At the DFT-HSE06 level, Al2 Co1 Mn1 (P4/mmm, tetragonal) (remark: doubtful) shows a ΔE_f of -0.20 eV/atom.

According to PET-OMAD-S (machine-learned potential), CaAuBi (P63/mmc) has a ΔE_f of -0.64 eV/atom.

At the RPA@r2SCAN level, Be1 Cd1 O2 (I-42d, tetragonal) shows a ΔE_f of -2.05 eV/atom.

According to DFT-HSE06, ordered Hg0.6Cd0.4Se (R-3m, rhombohedral) (remark: doubtful: it includes the strain energy of another functional's geometry) has a ΔE_f of -0.27 eV/atom.